* La2AuO2 (space group I4/mmm): r²SCAN+rVV10 enthalpy of formation -2.77 eV atom⁻¹
* TiBr (titanium bromide) (space group #166): r²SCAN+rVV10 enthalpy of formation -0.98 eV atom⁻¹
* PbBiReO7 (lead bismuth rhenium oxide) (space group #148): r²SCAN+rVV10 enthalpy of formation -1.42 eV atom⁻¹
* Rb2Sn2O3 (space group Pmma): r²SCAN enthalpy of formation -1.57 eV atom⁻¹